Simulation summary

Formula & Symmetry & Case & Functional & Remark & Result \\
\hline
PdNi$_{2}$Sc$_{6}$ & Immm, #71 & (130) slab, non-spin-polarized & r²SCAN & - & surface energy 1.42 J m⁻² \\
Nb3Co4B7 & Cmcm & - & r2SCAN+rVV10 & the magnetic order is undecided & largest atomic magnetic moment 0.45 μ_B; magnetisation μ$_{0M}$ 0.12 T; magnitude of the spin polarisation P at the Fermi energy 5 %; FM stabilisation energy against the most favourable competing order 0.0 meV per magnetic atom \\
MgFeO$_{4}$B warwickite & - & (210) slab & r2SCAN+U & - & surface energy 0.87 J m⁻² \\
SiAs$_{4}$S$_{8}$ & F$\bar{4}$3m, #216 & - & r2SCAN+rVV10 & - & m$_{h}$* along the heaviest direction 0.64 mₑ; splitting between the top two valence bands at the VBM 0.00 eV; smallest separation ΔE$_{min}$ to the next band for near-edge hole states 0.00 eV; energy separation between the VBM and the opposite-spin valence band edge 0.00 eV \\
AlNaS$_{2}$ & I$\bar{4}$2d, #122 & - & diffusion Monte Carlo on cohesion (with LDA's fixed nodes, against r2SCAN+rVV10) & - & DMC correction to E$_{coh}$ -0.08 eV per atom \\
HgCuTe$_{2}$ & I$\bar{4}$2d, #122 & (114) slab & r2SCAN+rVV10 & - & surface energy 0.42 J m⁻² \\
L12 TaCo3 & Pm-3m & - & r²SCAN & - & first-stage gravimetric S uptake capacity 14.3 % \\
MgCd2Te3 & Cc & - & r²SCAN & - & high-frequency dielectric constant ε$_{∞}$ (r2SCAN) 6.44 \\
SnSi$_{2}$O$_{6}$ & C2/c, #15 & - & an optimally tuned hybrid (PBE-based) & - & tuned short-range Hartree–Fock exchange fraction 33.3 %; spread of the Wannier function used for tuning 0.85 Å² \\
AlGa$_{4}$Co & I4/mcm, #140 & - & r2SCAN+DMFT at 600 K with a fixed double counting, paramagnetic & - & DMFT gap in the paramagnetic phase 0.0 eV; mass renormalisation factor within DMFT 1.09; DMFT Sommerfeld coefficient C$_{el}$/T per formula unit 6.2 mJ/(mol K²); maximum root-mean-square z component of the instantaneous local moment in DMFT 1.34 μ_B; largest PM-state long-lived site magnetic moment along one axis calculated with DMFT 0.08 μ_B \\
tetragonal BiLaOS$_{2}$ & - & (001) slab & r2SCAN+rVV10 & - & ionisation energy 5.31 eV \\
WMg$_{2}$O$_{5}$ & C2/c, #15 & - & r²SCAN & - & cell volume per atom 11.0 Å3/atom \\